Crystal, Space group, Functional, Field gradient Vzz (Pt) [×10²¹ V/m²], Field gradient's asymmetry (Pt), Field gradient Vzz (Au) [×10²¹ V/m²], Field gradient's asymmetry (Au), Quadrupole coupling size (Au) [MHz], Highest NQR line (Au) [MHz]
Ba12PtAu6, R-3, r2SCAN, -9.62, 0.00, -14.0, 0.71, 185, 99.8